Computed values

We ran r2SCAN+rVV10 on the etch step COF2(g) → COF (on 1 La and 1 O) + F (on 3 La), with the surface's La-O formed (COF2 breaking its C-F bond) on bare hexagonal La2O3(0001) (1.20 nm² cell) (remark: the adsorbed state is a chemically bound adduct; the path starts from an adduct) and found that its zero-point contribution to the adsorption energy of the reactant is 0.04 eV.

When the etch step (*Ge)(*Si)GeCl2 + Cl(g) → (*Ge)GeCl3 + *Si• (Cl• breaking the Ge-Si back bond, from the Ge side; once the site has reacted with 1 Cl2) on (100)-(2×1) Si0.5Ge0.5 with one Cl on each dimer atom (at a site where one Ge atom starts bonded to Cl at 2.18, Cl at 2.27, Si at 2.44, Ge at 2.53 Å, 1.22 nm² cell) is calculated with r2SCAN+rVV10 (remark: includes the strain of a crowded layer; one random arrangement of the alloy; without the halogen atom's spin-orbit coupling), the zero-point energy contribution to the adsorption energy prior to reaction is 0.01 eV.

When the etch step (*Si)2(*SiCl)SnCl + Cl2(g) → (*Si)2SnCl2 + *SiCl2 (Cl2 breaking the Sn-Si dimer bond; Sn in place of the reacting Si atom) on Cl-terminated Si(100)-(2×1) (one Cl per dimer atom) (1.18 nm² cell) is calculated with r2SCAN+rVV10, the zero-point contribution to the adsorption energy of the reactant is 0.01 eV.

When the reaction AlMe2Cl → AlMeCl* + Me* (dissociative adsorption) on bare (-111) surface of monoclinic HfO2 (1.31 nm² cell) is calculated with r2SCAN+rVV10, the zero-point vibrational energy (ZPVE) correction to the adsorption energy prior to reaction is 0.06 eV.

We ran r2SCAN+rVV10 on the etch step HCl(g) → Cl (on 1 In) + H (on 1 P) (HCl splitting its H-Cl bond, starting over In and P) on clean (110) facet of InP (1.47 nm² cell) and found that its zero-point contribution to the adsorption energy of the reactant is 0.03 eV and its ZPE(product) − ZPE(separated reactants) is 0.06 eV.

When the reaction H2(g) + Cl* → H* + HCl(g) (exchange with a surface group; the molecule's H atom bonds to the surface group's Cl atom, and the rest of the molecule stays on the surface) at a surface Ga atom on otherwise clean GaN(10-10) (a neighbouring N bears H, 1.32 nm² cell) is calculated with r2SCAN+rVV10, the ZPE contribution to the adsorption energy of the precursor state before reaction is 0.11 eV and the ΔZPE of reaction (separated reactants → separated products) is 0.07 eV.

When the etch step HF(g) → F (on 1 Zr) + H (on 1 O) (HF splitting its H-F bond, starting over Zr and O) on hydroxylated monoclinic ZrO2(001) with 7.5 bridging OH per nm² (1.07 nm² cell) is calculated with r2SCAN+rVV10, the zero-point contribution to the adsorption energy of the reactant is 0.04 eV and the ZPE(product) − ZPE(separated reactants) is 0.10 eV.

When the etch step *Ir + *OH + HF(g) → *Ir-F + H2O(g) (HF turning OH into H2O; once the site has reacted with 1 HF) on clean IrO2(110) slab (1.20 nm² cell) is calculated with r2SCAN+rVV10, the zero-point energy contribution to the adsorption energy prior to reaction is 0.08 eV.

When the reaction O-H* + ZrCp(NMe2)3 → O-Zr(C5H5)(NMe2)2* + HNMe2 (first ligand exchange) on wurtzite-phase ZnO(10-10) carrying 3.0 terminal OH/nm², 3.0 bridging OH/nm² and 3.0 H2O/nm² (1.34 nm² cell) is calculated with r2SCAN+rVV10, the ZPE contribution to the adsorption energy of the precursor state before reaction is 0.02 eV and the ΔZPE of reaction (separated reactants → separated products) is 0.03 eV.

When the reaction O-InEt2* + H2O → O-InEt(OH)* + C2H6 (co-reactant's ligand exchange; following O-H* + InEt3 → O-InEt2* + C2H6; the grafted In is bonded to two O of the surface) on amorphous InGaZnO4 with a surface OH density of 6.9 nm⁻² (1.16 nm² cell) is calculated with r2SCAN+rVV10 (remark: one patch of a glass that a learned potential made), the zero-point vibrational energy (ZPVE) correction to the adsorption energy prior to reaction is 0.10 eV.

We ran r2SCAN+rVV10 on the reaction N2H4 → NHNH2* + H* (dissociative adsorption) on adsorbate-free monoclinic WO3(001) (1.08 nm² cell) and found that its ZPE contribution to the adsorption energy of the precursor state before reaction is 0.12 eV.